Simulation summary

With RPBE, we obtain for a slab cut parallel to the (111) plane of Au (≈7 Å thick, Au → Ag substitution at the outermost Au sites) a vacuum work function of 4.6 eV.